DFT results

crystal	symmetry	case	functional	remark	highest optical phonon frequency at Γ [cm⁻¹]
C₃H₅NTe₂	No. 2	-	HSE06+D3(BJ)	without LO-TO splitting	3263
PbCaFeN₂	No. 12	-	PET-OMat-S (machine-learned potential)	without LO-TO splitting	631
ScTiCu	No. 65	-	PET-OMat-S (machine-learned potential)	without LO-TO splitting	252
BaGe₅	No. 191	-	MACE-MPA-0 (machine-learned potential)	without LO-TO splitting	167
Al5NPAs3	Imm2	-	GFN1-xTB (tight binding)	without LO-TO splitting	433
CrFe₂Al	No. 123	-	PET-OMat-S (machine-learned potential)	without LO-TO splitting	383
AgCuIn₂	No. 187	-	PET-OMat-S (machine-learned potential)	without LO-TO splitting	174
La₈O₈Te₃S	No. 123	-	MACE-MPA-0 (machine-learned potential)	without LO-TO splitting	530
CoWSb2	P63/mmc	-	PET-OMat-S (machine-learned potential)	without LO-TO splitting	225
B2 MnNi	Pm-3m	-	MEAM (force field)	without LO-TO splitting	311
ordered GaP₀.₅As₀.₅	No. 115	constrained to the In₂PAs lattice	PBEsol+D3(BJ)	without LO-TO splitting	277
Cu₂ZnSiS₂Se₂	No. 42	-	MACE-MPA-0 (machine-learned potential)	without LO-TO splitting	421
MoNi₇	No. 225	-	EAM (force field)	without LO-TO splitting	331
ZrWSn₂S₈	No. 12	-	PET-OMAD-S (machine-learned potential)	without LO-TO splitting	353
Hf₃Co₂Pd₂Si₅	No. 25	-	MACE-MPA-0 (machine-learned potential)	without LO-TO splitting	375
MnRhCoSi	No. 216	-	MACE-MPA-0 (machine-learned potential)	without LO-TO splitting	291